Computed values

According to DFT-r2SCAN, substitutional Ge (Ge_C) in diamond (C) (neutral) has an off-centre shift of germanium relative to the lattice site of 0.00 Å.
According to DFT-r2SCAN, Ge at the Ga position (Ge_Ga) in zincblende GaSb in F-43m, no. 216 (charge +1) has an off-centre shift of germanium relative to the lattice site of 0.01 Å.
According to DFT-r2SCAN, Ge at the Al position (Ge_Al) in zincblende AlAs in F-43m, no. 216 (charge +1) has an off-centre shift of germanium relative to the lattice site of 0.00 Å.
According to DFT-r2SCAN, Ge at the Zn position (Ge_Zn) in wurtzite ZnO (charge +2) has an off-centre shift of germanium relative to the lattice site of 0.01 Å.
According to DFT-r2SCAN, Ge at the Si position (Ge_Si) in beta-Si3N4 (neutral) has an off-centre shift of germanium relative to the lattice site of 0.03 Å.